Simulation summary

formula	functional	result
Fm-3m Cu(111) on P21 Te2O5(100)	r²SCAN+rVV10	minimum interfacial distance 1.92 Å; interface dipole potential -2.01 eV
Pnma PtSi(100) on I4/mmm Ba2ZrS4(001), fit 2	r²SCAN+rVV10	minimum interfacial distance 2.16 Å; interface dipole potential 2.02 eV
ZnSe(100) (F$\bar{4}$3m)/Cu$_2$ZnSnS$_4$(100) (I$\bar{4}$)	r²SCAN+rVV10	minimum interfacial distance 2.34 Å
PtSn$_2$(111) (Fm$\bar{3}$m)/PbTiO$_3$(100) (P4mm), fit 2	r²SCAN+rVV10	minimum interfacial distance 2.25 Å; interface dipole potential 0.583 eV
P4/nmm SnO(001) on Fd-3m Si(100), fit 2	r²SCAN+rVV10	minimum interfacial distance 2.60 Å; interface dipole potential -0.663 eV
CoPt(100) (P4/mmm)/NaAlF$_4$(010) (Cmcm)	r²SCAN+rVV10	minimum interfacial distance 2.40 Å; interface dipole potential 1.83 eV
MoP(10$\bar{1}$0) (P$\bar{6}$m2)/CoF$_2$(100) (P4$_2$/mnm), fit 4	r²SCAN+rVV10	minimum interfacial distance 2.36 Å; interface dipole potential -0.922 eV
Fm-3m Ag(100) on I4/mmm Ca4P2O(001)	r²SCAN+rVV10	minimum interfacial distance 2.76 Å; interface dipole potential 1.95 eV
ThTe(110) (Pm$\bar{3}$m)/AlP(110) (F$\bar{4}$3m)	r²SCAN+rVV10	minimum interfacial distance 2.79 Å; interface dipole potential -1.53 eV
Fm-3m Al(100) on Fm-3m MgS(100)	r²SCAN+rVV10	minimum interfacial distance 2.52 Å; interface dipole potential 0.405 eV
NbIr(101) (P4/mmm)/Ga$_2$O$_3$(01$\bar{1}$2) (R$\bar{3}$c), fit 2	r²SCAN+rVV10	minimum interfacial distance 2.02 Å; interface dipole potential -0.102 eV
Al(110) (Fm$\bar{3}$m)/Gd$_2$O$_3$(110) (Ia$\bar{3}$)	r²SCAN+rVV10	minimum interfacial distance 1.81 Å; interface dipole potential 2.81 eV
P21/m Nb2Se3(10-1) on Fm-3m PbS(110)	r²SCAN+rVV10	minimum interfacial distance 3.05 Å; interface dipole potential 0.412 eV
CaMg$_2$Sb$_2$(0001) (P$\bar{3}$m1)/Si(111) (Fd$\bar{3}$m), fit 2	r²SCAN+rVV10	minimum interfacial distance 2.66 Å
AuSn$_4$(110) (Ccce)/BeS(110) (F$\bar{4}$3m)	r²SCAN+rVV10	minimum interfacial distance 2.78 Å; interface dipole potential -0.246 eV
YB$_{12}$(111) (Fm$\bar{3}$m)/La$_2$SiO$_5$(010) (P2$_1$/c)	r²SCAN+rVV10	minimum interfacial distance 1.38 Å; interface dipole potential 1.32 eV
I41/amd YSi2(001) on P42/nmc HfO2(100), fit 2	r²SCAN+rVV10	minimum interfacial distance 1.67 Å; interface dipole potential 1.82 eV
Fm-3m Ag(100) on Fm-3m RbCl(100)	r²SCAN+rVV10	minimum interfacial distance 3.09 Å; interface dipole potential 1.22 eV
P4/mmm FePt(101) on P63/m AcBr3(10-10)	r²SCAN+rVV10	minimum interfacial distance 2.52 Å; interface dipole potential 0.170 eV
P4/mmm CoPt(101) on P63/mmc MoS2(0001)	r²SCAN+rVV10	minimum interfacial distance 2.35 Å; interface dipole potential 0.155 eV
Al(110) (Fm$\bar{3}$m)/Mg$_2$Ge(111) (Fm$\bar{3}$m)	r²SCAN+rVV10	minimum interfacial distance 2.71 Å; interface dipole potential 1.22 eV
Fm-3m Al(100) on P21/m Bi2In4S9(100)	r²SCAN+rVV10	minimum interfacial distance 2.26 Å; interface dipole potential -0.643 eV
Ni$_3$Si(100) (Pm$\bar{3}$m)/Y$_2$SiO$_5$(20$\bar{1}$) (C2/c)	r²SCAN+rVV10	minimum interfacial distance 1.90 Å; interface dipole potential 1.36 eV
Pt(110) (Fm$\bar{3}$m)/Cu$_3$VSe$_4$(110) (P$\bar{4}$3m), fit 2	r²SCAN+rVV10	minimum interfacial distance 2.44 Å; interface dipole potential -0.370 eV
TmIn$_3$(100) (Pm$\bar{3}$m)/CuAlO$_2$(01$\bar{1}$2) (R$\bar{3}$m)	r²SCAN+rVV10	minimum interfacial distance 2.16 Å; interface dipole potential 0.0315 eV
Cu$_6$Sn$_5$(100) (C2/c)/HfO$_2$(100) (P4$_2$/nmc), fit 2	r²SCAN+rVV10	minimum interfacial distance 2.11 Å; interface dipole potential 1.39 eV
R-3c LaCuO3(01-12) on Amm2 BaTiO3(100), fit 2	r²SCAN+rVV10	minimum interfacial distance 1.86 Å; interface dipole potential -2.10 eV
ScAlN$_2$(010) (Pmc2$_1$) [wurtzite (10-10)]/BP(100) (F$\bar{4}$3m)	r²SCAN+rVV10	minimum interfacial distance 1.44 Å; interface dipole potential -4.00 eV
Lu(10$\bar{1}$0) (P6$_3$/mmc)/GeAsSe(001) (Pnna)	r²SCAN+rVV10	minimum interfacial distance 2.66 Å; interface dipole potential -1.41 eV
MgSc$_2$S$_4$(110) (Fd$\bar{3}$m)/C(110) (Fd$\bar{3}$m), fit 2	r²SCAN+rVV10	minimum interfacial distance 1.85 Å
CoSn(10$\bar{1}$0) (P6/mmm)/YOF(0001) (R$\bar{3}$m)	r²SCAN+rVV10	minimum interfacial distance 2.07 Å
Au(110) (Fm$\bar{3}$m)/TlAsS$_2$(001) (P2$_1$/c), fit 2	r²SCAN+rVV10	minimum interfacial distance 2.43 Å; interface dipole potential 1.07 eV